First-principles data

Q: What does r²SCAN give for K3RhO4 (P-1)?
A: The hole mass m_h at 24 degrees from [111] is 3.5 m0, the effective hole mass along a direction 22 degrees from the crystallographic b axis is 8.3 m0 and the hole mass m_h at 18 degrees from [11−1] is 27 m0.

Q: What does r²SCAN give for Tb2PtAl6Si4 (R-3m)?
A: The unscreened intraband plasma energy is 3.99 eV, the minimum Drude plasma frequency over polarization directions is 2.04 eV, the energy of the lowest-lying plasmon is 16.09 eV, the α_s (opaque sample) is 48 %, the visible light transmittance of a 10 nm film is 23 % and the spectral width of the hyperbolic regime is 0.07 eV.

Task: estimate the r2SCAN+rVV10 result for NpPuO6 (P-1).
Answer: m_e* 8.70 m0

Task: estimate the r²SCAN result for ZrTiGa2 (P4/mmm).
Answer: average Bader volume per Zr atom 15.9 Å^3, average Bader volume per Ti atom 12.6 Å^3 and average Bader volume per Ga atom 20.2 Å^3

Q: What does HSE give for Ce3Pa2PuN6 (C2/m)?
A: The calculated E_gap is 0.00 eV.

Q: What does r²SCAN give for LiPoO2Br (P21/m)?
A: The conduction-band density-of-states effective mass is 2.9 m0, the N_c at 300 K is 1.2e+20 cm^-3, the energy separation to the next conduction band is 0.54 eV, the hole effective mass m_p* is 2.5 m0, the density of states effective mass of holes is 5.1 m0 and the effective density of states at the valence band edge at 300 K is 2.9e+20 cm^-3.

Task: estimate the r²SCAN result for RbAg2PS4 (I-42m).
Answer: conduction-band density-of-states effective mass 0.26 m0, N_c at 300 K 3.4e+18 cm^-3, energy separation to the next conduction band 2.00 eV, hole effective mass m_p* 0.66 m0, density of states effective mass of holes 0.64 m0 and effective density of states at the valence band edge at 300 K 1.3e+19 cm^-3

Q: What does r2SCAN+rVV10 give for K7TaAs4 (Pmn21)?
A: The 3p orbital population per K atom (occupied states) is 6.0, the K 3p-band center vs. VBM (occupied states) is -14.57 eV, the 5d orbital population per Ta atom (occupied states) is 3.8, the 4s orbital population per As atom (occupied states) is 1.7, the As 4s-band center vs. VBM (occupied states) is -9.23 eV and the 4p orbital population per As atom (occupied states) is 4.5.

Task: estimate the r²SCAN result for Mg6Ir11B5 (Pmm2).
Answer: calculated E_g^SOC 0.00 eV

Q: What does r²SCAN give for La3Ga2Al (P4/mmm)?
A: The V_zz(Ga) is 0.15 ×10²¹ V/m², the electric field gradient asymmetry η at the gallium nucleus is 0.00, the Ga quadrupolar coupling magnitude is 0.610 MHz, the Ga NQR frequency ν_NQR (highest line) is 0.305 MHz, the V_zz(Al) is -0.07 ×10²¹ V/m² and the electric field gradient asymmetry η at the aluminum nucleus is 0.00.

Task: estimate the HSE result for Ba2LaGaS5 (Cmc21).
Answer: calculated E_gap 2.44 eV

Task: estimate the r²SCAN result for CoIr3 (I4/mmm).
Answer: unscreened intraband plasma energy 6.51 eV, minimum Drude plasma frequency over polarization directions 5.83 eV, localized surface plasmon resonance quality factor −ε_1/ε_2 at 633 nm 0.26, α_s (opaque sample) 27 %, visible light transmittance of a 10 nm film 8 % and spectral width of the hyperbolic regime 0.00 eV

Q: What does r2SCAN + spin-orbit coupling give for CsAg2F7 (C2/c)?
A: The VB spin splitting is 0.00 meV, the α (VB spin splitting) is 0.00 eV Å, the conduction band spin-splitting energy is 0.00 meV and the spin-splitting parameter α of the conduction band is 0.00 eV Å.

Q: What does r²SCAN give for Ta2Co3Zn2 (R-3m)?
A: The electronic density of states at the Fermi level N(E_F) is 0.36 per eV per atom.

Q: What does HSE give for cubic CaSiO3 perovskite?
A: The calculated smallest direct band-gap energy E_g,dir is 6.93 eV and the calculated E_g^SOC is 5.84 eV.

Q: What does r2SCAN+rVV10 give for C16H12Br2CuN8 (P-1)?
A: The 1s orbital population per H atom (occupied states) is 0.7, the H 1s-band center vs. VBM (occupied states) is -6.20 eV, the 4p orbital population per Br atom (occupied states) is 5.6 and the Br 4p-band center vs. VBM (occupied states) is -1.24 eV.